{"compound": "(1 1 0)-oriented AlInZr2 surface", "space_group": "P4/mmm", "system": "film thickness 6.5 Å", "method": "r²SCAN", "density of states within about 0.2 eV of the Fermi energy [states/eV per atom]": 0.875}
{"compound": "Ga2HgS2Se2", "space_group": "C2", "method": "HSE06", "computed largest spacing between adjacent energy levels near the Fermi level [eV]": 2.154, "computed E_LUMO − E_HOMO [eV]": 2.154}
{"compound": "TiI2O7", "space_group": "Cmc21", "system": "point defect Se_O (site 1 of 4), 1 out of 28", "method": "HSE06", "computed largest spacing between adjacent energy levels near the Fermi level [eV]": 2.173, "computed E_LUMO − E_HOMO [eV]": 2.173}
{"compound": "(1 1 0)-oriented Al4CuCo3 surface", "space_group": "P4/mmm", "system": "film thickness 10.0 Å", "method": "r²SCAN+rVV10", "workfunction [eV]": 5.0}
{"compound": "(0 0 1)-oriented VFrTe2 surface", "space_group": "C2/c", "system": "film thickness 8.5 Å", "method": "HSE06", "remark": "doubtful: it includes the strain energy of another functional's geometry", "γ_surf [J/m^2]": 0.3}
{"compound": "Si6Ge5C", "space_group": "P31m", "method": "HSE06", "computed E_gap [eV]": 0.7}
{"compound": "AlCa2O4", "space_group": "I4/mmm", "system": "point defect V_O⁰ (next to 2 Al), pure-element reservoirs, 35-atom supercell", "method": "r²SCAN", "defect formation energy [eV]": -0.5}
{"compound": "Nb3Au", "space_group": "Pm-3n", "system": "Lu substituting for Nb, 1 in 24", "method": "PET-MAD-S 1.6 (machine-learned potential)", "substitutional energy [eV]": -0.2}